Calculated properties

| Crystal | Case | Method | Remark | net Ir GPC at 400 °C [atoms/nm²] |
|---|---|---|---|---|
| thermal ALD of Ir on Ir(211) using Ir(hfac)(CO)2 followed by N2H4 | doses: 10 Pa for 2 s then 100 Pa for 10 s, with 5 s purges, hfac: hexafluoroacetylacetonate | a mean-field microkinetic model on r2SCAN+rVV10//rev-vdW-DF2 (worse than guessing on published processes) | this model missed its lab check; every site acts as a step edge in the model; the precursor already loosens a ligand as it lands; the model has no sink for the precursor's carbon, so any that stays limits growth; self-limited growth | 3.7 |